With r2SCAN, we obtain for SrPbTi2O6 (Cmcm) (remark: doubtful: it includes the strain energy of another functional's geometry) a formation energy of -3.03 eV per atom.

With PBEsol, we obtain for Al5P3As2 (R3m) a direction-averaged hole mass mh (harmonic mean) of 0.331 m_e.